Task: estimate the PBEsol on r2SCAN+rVV10 geometries result for a free-standing (001)-oriented anatase TiO2 film (I41/amd, 6 cation layers thick) (2×2 cell, with 1 NH3 taken up on each face per 57 Å² cell) (remark: not checked against measurements; these methods wrongly put other TiO2 phases below rutile).
Answer: energy relative to the bulk rutile (P42/mnm) phase and free NH3 at 0 K 162.2 meV per cation and energy of the crystal that it was cut from relative to the bulk rutile (P42/mnm) phase -63.4 meV per cation